Simulation summary

r²SCAN+rVV10 gives rhombohedral Ge$_{5}$Te$_{6}$ in R$\bar{3}$m a phonon cutoff frequency of 199 cm^-1, a centroid of the phonon DOS of 103 cm^-1, a Debye temperature from the mean phonon frequency of 198 K, a largest phonon DOS gap of 0 cm^-1, a zero-point energy correction of 19.2 meV atom⁻¹ and a specific isochoric heat capacity c$_{v}$ at T = 298 K of 0.237 J/(g K). DFT (r2SCAN) predicts that orthorhombic AsF$_{5}$Sr in Pbcm has a phonon cutoff frequency of 614 cm^-1, a frequency of the uppermost LO branch as q → 0 of 614 cm^-1, a centroid of the phonon DOS of 242 cm^-1, a Debye temperature from the mean phonon frequency of 464 K, a largest phonon DOS gap of 80 cm^-1 and a zero-point energy correction of 44.9 meV atom⁻¹. DFT (r2SCAN) predicts that rhombohedral Ba$_{2}$ClCuO$_{2}$ in R$\bar{3}$m (at 300 K) has a κ$_{L}$ of 3.6 W/m·K, a κ$_{L}$ (isotopically pure) of 3.6 W/m·K, a lattice thermal conductivity at a grain size of 100 nm of 2.7 W/m·K, a lattice heat diffusivity of 2.4 mm²/s, an isochoric volumetric heat capacity of 1.48 MJ/(m³ K) and an anharmonic linewidth/frequency (heat-capacity-weighted, %) of 2.6. DFT (r2SCAN) predicts that triclinic K$_{2}$MgMo$_{2}$O$_{8}$·2H$_{2}$O in P$\bar{1}$ has a ΔH$_{f}$ of -2.0 eV/atom. DFT (r2SCAN) gives monoclinic AgBO$_{6}$Si$_{2}$ in C2/c (at 300 K) a κ-weighted median phonon group velocity for transport along the least conductive direction of 1.9 km/s and a median lifetime of the phonons responsible for heat conduction along the hardest heat-flow direction of 1.0 ps. HSE06 + SOC gives negative charge carriers (e⁻) in tetragonal zinc(II) chloride (ZnCl$_{2}$) in P4$_{2}$/nmc a thermoelectric power at 900 K and a carrier density of 1e+18 cm⁻³ of -513 μV K⁻¹, a thermoelectric power at 900 K and a carrier density of 1e+19 cm⁻³ of -317 μV K⁻¹ and a thermoelectric power at 900 K and a carrier density of 1e+20 cm⁻³ of -140 μV K⁻¹. r²SCAN + SOC predicts that negative charge carriers (e⁻) in CsCl-type GaRh (remark: The undoped crystal's own electrons and holes change the coefficient by 10 μV/K or more up to 10²¹ per cm³ at 300 K, up to 10²¹ at 600 K and up to 10²¹ at 900 K, and the second set's often at heavier doping and lower temperature too. Those values hang on the overlap, and on giving electrons and holes the same relaxation time. HSE06 gives these bands no gap) has a peak τ-scaled power factor σS²/τ at 300 K of 1.2 ×10¹⁰ W/(m K² s), a peak τ-scaled power factor σS²/τ at 600 K of 6.0 ×10¹⁰ W/(m K² s) and a peak τ-scaled power factor σS²/τ at 900 K of 14 ×10¹⁰ W/(m K² s). r²SCAN + SOC predicts that negative charge carriers (e⁻) in orthorhombic HfS$_{4}$Sr$_{2}$ in Pbam has a thermoelectric power at 600 K and a carrier density of 1e+18 cm⁻³ of -604 μV K⁻¹, a thermoelectric power at 600 K and a carrier density of 1e+19 cm⁻³ of -407 μV K⁻¹, a thermoelectric power at 600 K and a carrier density of 1e+20 cm⁻³ of -222 μV K⁻¹ and a thermoelectric power at 600 K and a carrier density of 1e+21 cm⁻³ of -74 μV K⁻¹.